Computed values

Ra2PdO3 in Immm, (001) surface, 6.7 Å film by HSE06 → computed smallest direct gap 2.026 eV
BaBiS2F in P4/nmm, (100) surface, 10.5 Å film by HISS+SOC → computed smallest direct gap 0.534 eV